formula, case, functional, remark, "calculated average energy of the spin-majority Mo d gap state, referenced to the valence-band maximum [eV]", "calculated E_min(Mo d, majority spin, gap) − E_VBM [eV]", calculated upper band edge of the in-gap Mo d level (majority spin) above the VB edge [eV], occupancy of the majority-spin Mo d-like gap state [%], molybdenum share of the majority-spin Mo d band in the band gap [%]
"molybdenum-doped Zn2SnO4 (P4122) (Mo on 3.12% of Zn sites, 7.7 × 10²⁰ Mo atoms per cm³)", "neutral dopants periodically arranged on sites with 6-fold oxygen coordination, undoped lattice constants from r2SCAN, SOC omitted", TASK on r2SCAN geometries, not checked against measurements, 1.78, 1.60, 1.91, 100, 78